| compound | space group | system | method | remark | ∠O–H–Zr [degrees] | H···O distance to the nearest acceptor that the O–H bond points toward [Å] | D···A distance (O–H···O, nearest acceptor faced by the bond) [Å] | angle at H between the donor O and the nearest acceptor (O) that the O-H group faces [degrees] |
|---|---|---|---|---|---|---|---|---|
| monoclinic zirconium(IV) oxide | P21/c | H_i–F_i, charge 0, C1 symmetry, atom: the defect's H, with 1 O and 1 Zr as neighbours | r2SCAN | the structure may be metastable in r2SCAN | 66 | 1.86 | 2.51 | 122 |